Calculated properties

| compound | space group | case | functional | result | measured |
|---|---|---|---|---|---|
| Zr2TiNi4Sb4 | I-42m | - | HSE06 + SOC | undoped conductivity over relaxation time (600 K) 0.012 ×10¹⁸ per Ω m s; undoped conductivity over relaxation time (900 K) 0.20 ×10¹⁸ per Ω m s | - |
| Na2Cu2Si4O11 | P-1 | 300 K | r2SCAN meta-GGA | median speed (heat carriers along the best direction) 2.7 km/s; median lifetime (heat carriers along the best direction) 3.3 ps | - |
| zinc-blende BP | F-43m | - | r2SCAN meta-GGA | strongest infrared line 819 cm-1; strongest infrared line's intensity 77.9 km/mol; total infrared intensity 77.9 km/mol; highest polar longitudinal frequency 823 cm-1 | zone-centre LO phonon = 828.9 cm⁻¹ (zincblende, 298 K, Raman scattering) |
| Sr2SnO2Se2 | C2/m | electrons as charge carriers | r²SCAN + SOC | highest power factor over relaxation time (300 K) 17 ×10¹⁰ W/(m K² s); highest power factor over relaxation time (600 K) 37 ×10¹⁰ W/(m K² s); highest power factor over relaxation time (900 K) 55 ×10¹⁰ W/(m K² s) | - |
| CuInZrSe2S | Cmcm | - | HSE06 + SOC | undoped Seebeck coefficient (600 K) 140 μV/K; undoped Seebeck coefficient (900 K) 82 μV/K | - |
| ZnBeSe2 | I-42d | - | r2SCAN meta-GGA | energy above hull 10 meV/atom; cohesive energy 3.47 eV/atom; density 4.88 g/cm³ | - |
| tetragonal CaTiO3 | I4/mcm | electrons | HSE06 + SOC | Seebeck coefficient at 300 K (doping 1e+18 per cm³) -651 μV/K; Seebeck coefficient at 300 K (doping 1e+19 per cm³) -453 μV/K; Seebeck coefficient at 300 K (doping 1e+20 per cm³) -258 μV/K; Seebeck coefficient at 300 K (doping 1e+21 per cm³) -82 μV/K | - |
| Sr6Te5Se | C2/m | 600 K | r²SCAN+rVV10 | median free path (heat carriers) 16 nm; median speed (heat carriers) 1.8 km/s; median lifetime (heat carriers) 8.3 ps | - |